tetragonal LaPt₂Cd₂ in #139, lattice parameters set to LaPt₂Sn₂ values by DFT-r2SCAN => nearest-neighbor distance averaged over all atoms 2.794 angstrom, average distance from the Cd site to its 4 nearest neighbors 2.709 angstrom